Calculated properties

## chalcopyrite CuGaS<sub>2</sub> (I-42d)
r2SCAN+rVV10+SOC results
E<sub>form</sub>: -0.8 eV atom⁻¹

## IrPtGe<sub>4</sub> (P4/mmm)
SCAN results
remark: doubtful: it includes the strain energy of another functional's geometry
E<sub>form</sub>: -0.4 eV atom⁻¹

## Ag<sub>6</sub>InSb (P-6m2)
PET-OMat-S (machine-learned potential) results
E<sub>form</sub>: 0.0 eV atom⁻¹

## In<sub>2</sub>Al<sub>2</sub>AsBi<sub>3</sub> (P3m1)
DFT-r2SCAN results
E<sub>form</sub>: -0.1 eV atom⁻¹

## BaCaZnBi2 (Cmc21)
LAK results
remark: doubtful: it includes the strain energy of another functional's geometry
E<sub>form</sub>: -0.7 eV atom⁻¹

## ordered CdS<sub>0.2</sub>Se<sub>0.2</sub>Te<sub>0.6</sub> (R3m)
PET-MAD-S 1.6 (machine-learned potential) results
E<sub>form</sub>: -0.6 eV atom⁻¹

## Pb3Zn2S5 (R3m)
MS-PBEl results
remark: doubtful: it includes the strain energy of another functional's geometry
E<sub>form</sub>: -0.5 eV atom⁻¹

## CsCuI<sub>2</sub> (P4/nmm)
DFT-PBEsol results
E<sub>form</sub>: -0.9 eV atom⁻¹

## Cu<sub>6</sub>ZnGe (P-6m2)
r2SCAN+SOC results
E<sub>form</sub>: 0.0 eV atom⁻¹

## Cs<sub>2</sub>CaMgSb<sub>2</sub> (P-4m2)
PET-MAD-S 1.6 (machine-learned potential) results
E<sub>form</sub>: -0.9 eV atom⁻¹

## NaRhTe<sub>2</sub> (R-3m)
r2SCAN+D3(BJ)-ATM results
E<sub>form</sub>: -0.7 eV atom⁻¹

## PtAgCu6 (P4/mmm)
r2SCAN+rVV10 results
E<sub>form</sub>: 0.0 eV atom⁻¹

## Ni<sub>4</sub>AgSb (C2/m)
AM05 results
remark: doubtful: it includes the strain energy of another functional's geometry
E<sub>form</sub>: 0.0 eV atom⁻¹

## Pd<sub>2</sub>Si (R-3m)
DFT-PBEsol results
E<sub>form</sub>: -0.7 eV atom⁻¹
measured: Pd2Si (P-62m): formation enthalpy = -240 kJ/mol (298 K)

## BaAuSi (P6<sub>3</sub>/mmc)
AM05 results
E<sub>form</sub>: -0.6 eV atom⁻¹

## Sc<sub>4</sub>GeO<sub>8</sub> (C2/m)
SevenNet-l3i5 (machine-learned potential) results
E<sub>form</sub>: -3.0 eV atom⁻¹